Simulation summary

Q: What does r2SCAN+rVV10 give for NpSbSe4 (space group C2/m)?
A: The mean Bader atomic volume of neptunium is 20.1 Å^3, the mean Bader atomic volume of antimony is 20.6 Å^3 and the mean Bader atomic volume of selenium is 33.1 Å^3.

Task: estimate the r2SCAN result for NiRh5Zn6 (space group Immm).
Answer: Re(ε) at 633 nm -0.72 and dielectric loss factor ε″ at 633 nm wavelength 17

Q: What does r2SCAN give for Ru2Ir3 (space group C2/c)?
A: The interband part of Im ε(ω) at a photon energy of 3 eV is 29 and the interband part of Im ε(ω) at a photon energy of 5 eV is 8.2.

Task: estimate the r2SCAN result for LaGa2Ge2 (space group I4/mmm).
Answer: Re(ε) at 633 nm -8.0 and dielectric loss factor ε″ at 633 nm wavelength 29

Task: estimate the r2SCAN result for Y3Ni3Cu (space group Cmcm).
Answer: CIELAB lightness 79, CIELAB a* 1, CIELAB b* -1 and C*_ab 1

Task: estimate the r2SCAN+rVV10 result for NbBr2F2 (space group Immm).
Answer: electron density-of-states effective mass 6.0 m_0, effective density of states at the conduction band edge at 300 K 3.7e+20 cm^-3, ΔE to next CB 0.21 eV, hole mass 4.9 m_0, hole density-of-states effective mass 10 m_0 and effective DOS N_v (T = 300 K) 8.4e+20 cm^-3

Q: What does r2SCAN+rVV10 give for Cs2AgMnSe4 (space group Fddd)?
A: The V/N is 32 Å^3/atom.

Q: What does r2SCAN+U+rVV10 give for Cs2RbNiBr6 (space group P-3m1)?
A: The m(Ni) is 1.45 Bohr magnetons and the m(Br) is -0.06 Bohr magnetons.

Q: What does r2SCAN give for Pt2AgAu (space group R-3m)?
A: The principal component of the electric field gradient at the silver site is -5.38 ×10²¹ V/m² and the EFG asymmetry parameter η at the Ag site is 0.00.

Task: estimate the r2SCAN+rVV10 result for BaSr3Zr4Se12 (space group Pm).
Answer: electron effective mass m* 0.63 m_0

Task: estimate the r2SCAN result for PtSn4 (space group Ccce).
Answer: resistivity × MFP, worst axis 27.0 ×10⁻¹⁶ Ω m²

Task: estimate the r2SCAN + spin-orbit coupling result for Tl3PaGe2Te6 (space group C2/m).
Answer: spin-orbit-induced spin splitting in the valence band 0.00 meV, linear spin-splitting coefficient for holes 0.00 eV Å, conduction-band spin splitting Δ_c 0.00 meV and conduction-band spin-splitting coefficient α 0.00 eV Å